DFT results

fluorinated α-Al2O3(0001), 15.3 F nm⁻² in bridging sites, recoil ejection of F from the surface, one trajectory, outermost F atom with 2 F-Al bonds to the surface given 9.549 eV at 25° from the outward surface normal, random unshadowed azimuth, cell area 1.37 nm², T = 0 K by r2SCAN molecular dynamics -> kinetic energy of the fluorine atom's motion normal to the surface at 67.68 fs into the trajectory 1.19 eV